DFT results

| formula | system | theory | remark | longitudinal bulk acoustic wave velocity along the c axis, open circuit [km s⁻¹] |
|---|---|---|---|---|
| wurtzite ZnO with Na on 4.17% of the cation sites and Y on 4.17% of the cation sites | stress-free, one quasi-random Zn44Na2Y2O48 cell | DFT (LDA) | not checked against measurements | 6.24 |
| In-doped wurtzite Al0.75Sc0.25N with In on 8.33% of cation sites | zero pressure, one Al32Sc12In4N48 SQS | DFT (LDA) | - | 8.56 |
| wurtzite AlN with Sc on 33.3% of the cation sites | (0001) film at -2% biaxial strain, one quasi-random Al32Sc16N48 cell | DFT-PBEsol | not checked against measurements | 8.93 |
| wurtzite-type BeO | no applied stress or strain | DFT-HSE06 | not checked against measurements | 12.84 |
| wurtzite-type GaN with magnesium substituted on 4.17% and titanium on 4.17% of the cation sites | zero pressure, one Ga44Mg2Ti2N48 SQS | r2SCAN+rVV10 | not checked against measurements | 8.06 |
| wurtzite-type AlN with boron substituted on 4.17% and lanthanum on 4.17% of the cation sites | zero pressure, one Al44B2La2N48 SQS | r2SCAN+rVV10 | - | 10.51 |
| Lu-doped wurtzite Ga0.75Sc0.25N with Lu on 8.33% of cation sites | zero pressure, one Ga32Sc12Lu4N48 SQS | DFT-HSE06 | not checked against measurements | 6.70 |
| La-doped wurtzite Al0.75Sc0.25N with La on 16.7% of cation sites | (0001) film, 0% epitaxial strain, one Al28Sc12La8N48 SQS supercell | DFT-r2SCAN | not checked against measurements | 7.61 |
| wurtzite-type AlN with magnesium substituted on 16.7% and titanium on 16.7% of the cation sites | (0001) film, +3% epitaxial strain, one Al32Mg8Ti8N48 SQS supercell | r2SCAN+rVV10 | not checked against measurements | 8.49 |
| In-doped wurtzite Al0.75Sc0.25N with In on 2.08% of cation sites | zero pressure, one Al35Sc12InN48 SQS | DFT-HSE06 | - | 9.24 |
| wurtzite-type AlN containing Si at 6.25% of cation sites and charge-balancing cation vacancies at 2.08% of cation sites | (0001) film, +1% epitaxial strain, one Al44Si3N48 SQS supercell | DFT-r2SCAN | not checked against measurements | 10.85 |
| wurtzite ZnO with Ca on 8.33% of the cation sites | (0001) film at -1% biaxial strain, one quasi-random Zn44Ca4O48 cell | DFT (LDA) | not checked against measurements | 6.53 |
| wurtzite-type GaN with strontium substituted on 12.5% and germanium on 12.5% of the cation sites | zero pressure, one Ga36Sr6Ge6N48 SQS | DFT-r2SCAN | not checked against measurements | 7.15 |
| wurtzite AlN with Mg on 16.7% of the cation sites and Hf on 16.7% of the cation sites | (0001) film at 0% biaxial strain, one quasi-random Al32Mg8Hf8N48 cell | DFT-r2SCAN | not checked against measurements | 7.70 |
| AlN (wurtzite), Sc content 25% of all cation sites, adjacent basal planes filled in turn by Sc | Al36Sc12N48 periodic cell, no epitaxial constraint, relaxed lattice | DFT-HSE06 | - | 9.96 |
| wurtzite GaN with Sc on 33.3% of the cation sites | (0001) film at +1% biaxial strain, one quasi-random Ga32Sc16N48 cell | DFT-r2SCAN | not checked against measurements | 6.97 |